First-principles data

Crystal	Symmetry	Theory	Result
monoclinic In1 O12 Y7	Pm	PBEsol	formation energy per atom -3.3 eV/atom
orthorhombic Cd5 S1 Se3 Te1	Imm2	PET-OMat-S (machine-learned potential)	bulk elastic modulus 44 GPa